Calculated properties

Formula & Symmetry & System & Method & Remark & Result \\
\hline
a single Ta adatom on W(110) & - & - & r²SCAN+rVV10 & - & nearest-neighbour distance to W at the preferred adsorption site 2.52 Å; height h at the preferred adsorption site, above the top atom of the clean surface 1.92 Å; Bader charge at the preferred adsorption site 0.30 e; absolute Hirshfeld spin moment of the adatom at its most stable site 0.00 Bohr magnetons \\
amorphous InGaZnO4 generated with a cooling rate of 270 K/ps & - & Zn atom (bonded to 4 O at 1.91 to 2.05 Å), sample 4, generated by quenching, no defect introduced & DFT-r2SCAN & such values missed their lab check; a learned potential made the glass & ⁶⁷Zn quadrupolar coupling constant C_Q 21.4 MHz; asymmetry parameter η of the electric field gradient tensor 0.30 \\
polar Pca2_1 Hf0.5Zr0.5O2(001) slab between the (110) faces of two tungsten electrodes shorted together & - & 8 cation planes thick, ordered alloy, bcc W strained to fit the film, abrupt single-domain model, polarization counted from cubic fluorite, with 1 O added for each outermost cation at its top interface, polarized toward the top interface & LDA on r²SCAN+rVV10 geometries & not checked against measurements & normal component of the electric field within the film (negative if directed against the polarisation) -0.2 MV/cm \\
the reaction AlBrI2* → AlI2* + Br* on Al-terminated Al3Ti(110) & - & - & harmonic transition-state theory on optB88-vdW//rev-vdW-DF2 & the same calculation in rev-vdW-DF2 missed its lab check on barriers & log10 of the forward rate coefficient in s⁻¹ at 200 °C 11.6; log10 of the forward rate coefficient in s⁻¹ at 300 °C 11.8; log10 of the forward rate coefficient in s⁻¹ at 400 °C 11.9; log10(k_rev/s⁻¹) at 300 °C, per site at unit coverages 11.9; log10 γ at 300 °C, γ = reaction probability per gas-surface collision 0.0 \\
amorphous In-Ga-O with In:Ga = 1:1 & - & O atom (bonded to 3 In at 2.00 to 2.13 Å), sample 4, generated by quenching, no defect introduced & LAK on r²SCAN geometries & such values missed their lab check; a learned potential made the glass & C_Q(¹⁷O) 3.80 MHz \\
the aqueous cleavage of the Si-H bond of Si(SiH3)3-H (a cluster model of silicon) by H2F3⁻ & - & 3 further explicit waters, etchant at 1 mol/L, associative path & B3LYP-D4/C-PCM & this method missed its lab check & G(top) − G(bottom) at 25 °C for the two points that set the ωB97M-V barrier 100.6 kJ/mol \\
4H-carborundum & P6_3mc, hexagonal & B–N defect pair (B_Si–N_C), 4H polytype, charge 0, on the Si site with 4 C at 1.89 to 1.90 Å and the C site with 4 Si at 1.88 to 1.90 Å, atom: Si with 1 N at 1.80 Å and 3 C at 1.88 Å, 1.8 Å from the defect & HSE06 ΔSCF on r²SCAN geometries & such values missed their lab check; the frozen core may make Si's shifts 10 to 20% too large & Si 2p binding energy shift with respect to the corresponding site in the pristine bulk 0.43 eV; Si 2p XPS chemical shift vs. the mean of all silicon sites in the defect-free crystal 0.41 eV \\
ordered InAs0.25P0.75 & P-43m, cubic & interstitial Al (Al_i), alloy with an ordered atomic arrangement & r²SCAN+rVV10 & - & Bader charge of the Al atom in charge state +3 2.16 e; Bader charge of the Al atom in charge state +2 1.90 e; Bader charge of the Al atom in charge state +1 1.56 e \\
the aqueous cleavage of the Si-Si bond of Si(OH)3-SiH3 (a cluster model of silicon) by OH⁻ & - & 1 further explicit water, etchant at 1 mol/L, associative path & ωB97M-V/C-PCM//B3LYP-D4 & this method missed its lab check; the change with temperature is unreliable; with so few waters the separated reactants lie too high, so the etchant seems too reactive & per-bond log10 TST rate (rate in s⁻¹) for 1 M etchant at T = 80 °C 6.6 \\
zinc(II) selenide (ZnSe) & - & interstitial W (W_i) & DFT-r2SCAN & - & distance between W and its nearest neighbor Zn in the +3 charge state 2.74 Å; distance between W and its nearest neighbor Zn in the +2 charge state 2.59 Å; distance between W and its nearest neighbor Zn in the +1 charge state 2.56 Å; distance between W and its nearest neighbor Zn in the 0 charge state 2.56 Å \\
Ge(OSiH3)2(SiH3)–SiH3 molecule in water & - & pre-attack state, target bond denoted by the dash & B3LYP-D4/C-PCM & - & interatomic distance r(Ge-Si) for the bond to the departing group 2.408 Å \\
the reaction SiCl2F* → SiClF* + Cl* on Ni/Si-terminated NiSi(111) & - & - & r²SCAN+rVV10//rev-vdW-DF2 & the same calculation in rev-vdW-DF2 missed its lab check & activation energy (E_a) relative to the adsorbed reactant state 0.23 eV \\
neutral Ge atom interacting with a neutral Se atom in vacuum & - & energy: CM frame, scattering: classical, potential: repulsive part, state: lowest found & scalar-relativistic ωB97M-V & not checked against measurements & MTCS at 100 eV 3.90 Å²; MTCS at 300 eV 2.44 Å²; MTCS at 1000 eV 1.37 Å²; MTCS at 3000 eV 0.709 Å² \\
the gas-phase reaction MoOF4 + Si(CH3)(OSiH3)3 → Mo(OSi(OSiH3)3)(CH3)F4 & - & second reactant: a molecular model of a methyl; surface modeled: a low-k organosilicate & ωB97X-D3(BJ) & - & molar reaction entropy Δ_rS at T = 298 K and p = 1 bar -185.8 J/(mol K); zero-point vibrational energy contribution to the heat of reaction 6.3 kJ/mol \\
ZrAl & Cmcm & randomly placed Al atoms on Zr sites, 6.2 per 100 lattice sites, or 12% of the Zr sites & DFT-PBEsol & - & N(E_F) 0.65 states/(eV atom) \\
zirconium at the coincidence interface joining the (111) face of copper to the tantalum-terminated (0001) face of trigonal Ta2N & - & one solute atom per 0.72 nm², with Ta2N strained -1.2% and -1.2% to fit a 13:9 surface-cell match at 13.9° rotation & DFT-r2SCAN & not checked against measurements; an idealized interface, with no sites tried inside the Ta2N; the conductor would break within itself first & surface segregation energy E_seg^surf relative to substitution in bulk Cu, solute on the Ta2N fracture surface (negative if bound) -0.53 eV \\
monoclinic HfO2 & P21/c & Al on Hf's site next to F on O's site, charge +1, spin 1/2, on the O site with 3 Hf at a mean 2.08 Å, about C1 symmetry, nucleus: Hf with 6 O at 2.02 to 2.23 Å and 1 F at 2.21 Å, 2.19 Å from the atom with the most spin & r²SCAN on HSE06 geometries & a lower, rearranged state exists & Voronoi spin population of the atom -0.006 electrons \\
2×1-reconstructed clean Si(001) & - & reaction C2H4(g) → C2H4* (addition to dangling bonds; one C atom bonds to each site) at the two atoms of one dimer (bare Ge and bare Ge), A = 2.36 nm² per surface cell & HSE06-D3(BJ)//r²SCAN+rVV10 & not checked against measurements & pre-reaction adsorption energy, negative when bound -0.84 eV; E_rxn (product vs. separated reactants) -1.47 eV \\
Ge-substituted Pbca Hf0.25Zr0.75O2 (antipolar orthorhombic), Ge/(all cations) = 6.25% & - & fully relaxed, single Zr23Hf7Ge2O64 SQS & DFT-r2SCAN & not checked against measurements & calculated energy band gap (counting any defect levels) 3.90 eV \\
amorphous multicomponent oxide with In, Ga and Zn cations in a mole ratio of 1:4:1 & - & In atom (with a share of the trapped electrons; neighbours O at 2.18, 2.19, 2.23 and 2.34 Å; nearest metal Ga at 2.60 Å; 2.74 Å from the defect) at interstitial H (charge -1; as a hydroxyl; nearest metals Ga at 2.4 Å, Ga at 2.4 Å, Ga at 2.5 Å, In at 2.7 Å and In at 2.9 Å) & DFT-r2SCAN & such values missed their lab check, which had only other elements; a learned potential made the glass; metals trap two of the electrons, and in HSE06 such forms are almost never as stable as charge +1; includes a lasting rearrangement of the glass & QCC C_Q for In-115 -301 MHz; asymmetry parameter η of the electric field gradient tensor 0.50 \\
gallium(III) arsenide (GaAs) & F-43m, cubic & arsenic on a gallium site at a coherent twin boundary (CTB) on (111), rotational twin, defect charge q = 0 & r²SCAN (VASP) & not checked against measurements & ΔE_seg (site adjacent to the fault plane, nearest position, negative = segregation favored) -0.059 eV; segregation energy at the lowest-energy site near the fault (negative = bound) -0.123 eV; change in the fault energy per 1% of sites (of the Ga sites, estimated for a dilute random solution) -1.7 mJ/m² \\
*AlCl3 → *AlCl2 + *Cl on the Al/Ir-terminated IrAl(110) facet & - & - & harmonic transition-state theory on RPBE//rev-vdW-DF2 & the saddle is mainly another motion than the bond's breaking & log10 of the forward rate coefficient in s⁻¹ at 200 °C 9.0; log10 of the forward rate coefficient in s⁻¹ at 300 °C 9.6; log10 of the forward rate coefficient in s⁻¹ at 400 °C 10.1; log10(k_rev/s⁻¹) at 300 °C, per site at unit coverages 8.9; log10 γ at 300 °C, γ = reaction probability per gas-surface collision 0.0 \\
wz-AlN:Sr,Si with 8.33% Sr and 8.33% Si as percentages of all cation sites & - & fully relaxed, single Al40Sr4Si4N48 SQS & DFT (LDA) & the same calculation in r2SCAN+rVV10 missed its lab check & in-plane optical dielectric constant (perpendicular to c) 4.78; electronic contribution-only relative permittivity ε_∞,33, 3 ∥ c 4.95 \\
reaction Ir(hfac)* + O* → Ir* + CF3C(O)2CHC(CF3)O* on Ir(111) & - & hfac: hexafluoroacetylacetonate & optB88-vdW//rev-vdW-DF2 & the same calculation in rev-vdW-DF2 missed its lab check; the saddle is only one stage's, and another may be higher; DFT didn't follow the whole path & barrier height from the separately adsorbed reactants 2.12 eV \\